{"formula": "Ag9Cu", "sg": "P4/m", "case": "(101)-oriented surface, 10.1-Å-thick slab", "xc": "r2SCAN", "remark": "doubtful: the cell, or its vacuum, may be too small for this result", "electron work function [eV]": 4.04}
{"formula": "KPtF6", "sg": "R-3m", "case": "(11-20) surface, 3.8 Å film", "xc": "r2SCAN+D3(BJ)+SOC", "electron work function [eV]": 8.18}